Q: What does TASK give for the ErSeO3Cl (010) surface [Pnma, No. 62] (6.9 Å film)?
A: The maximum site-projected spin moment is 2.884 Bohr magnetons.

Task: estimate the WC result for Pt2PdNi3 [P3m1, No. 156].
Answer: net spin moment 0.5 Bohr magnetons per atom

Task: estimate the PBEsol result for the neutral C interstitial in TiCoAl4 [Amm2, No. 38] (36-atom cell, from the pure elements).
Answer: E_form 1.1 eV

Task: estimate the r2SCAN result for a Pb-for-Sn substitution in FrSnTe3 [P-1, No. 2] (1 in 6).
Answer: lattice constant a 7.741 Å, cell parameter along the b axis 8.178 Å, lattice constant c 8.690 Å, average distance from the impurity site to the 4 nearest atoms 3.073 Å and per-atom volume change ΔV/V0 -0.019 %

Task: estimate the HISS+SOC result for the rock-salt strontium polonide (001) surface (10.1 Å film).
Answer: electron affinity (EA) 2.2 eV

Q: What does optB86b-vdW give for the Pt2CuGa (100) surface [I4/mmm, No. 139] (9.9 Å film) (remark: doubtful: it includes the strain energy of another functional's geometry)?
A: The surface formation energy is 1.9 J/m².

Q: What does BEEF-vdW give for BaSrZnSeO6 [F-43m, No. 216]?
A: The arithmetic mean of the Voigt and Reuss shear moduli is 56.32 GPa, the VRH Young's modulus is 145.0 GPa, the highest zone-center phonon frequency of the computed cell is 610.6 cm-1, the Poisson's ratio (Voigt–Reuss–Hill average) is 0.287, the isotropic aggregate VP is 5.589 km/s and the aggregate shear-wave velocity VS is 3.054 km/s.

Q: What does r2SCAN give for Zr substituting for Ta (site 3 of 4) in Ta2WAlC2 [P3m1] (1 in 16) (remark: doubtful: the cells may differ in a second way, such as a distortion that only some of them made, so their differences needn't come from the stated change)?
A: The substitution energy E_sub is -0.8 eV.